Simulation summary

SrCdGeTe4, (100) film, about 13 Å thick (on the ordered crystal's own axes) | r2SCAN meta-GGA | IP 5.67 eV